- tetragonal Sn₄SbAs₂ (I4̄2m, No. 121), (101) slab, t_film = 5.2 Å: DFT (PBEsol) density of states within about 0.2 eV of the Fermi level 0.601 states/eV per atom